We ran PET-MAD-S 1.6 (machine-learned potential) on RaAgSH (P4/nmm) and found that its mean atomic volume is 23 Å3/atom.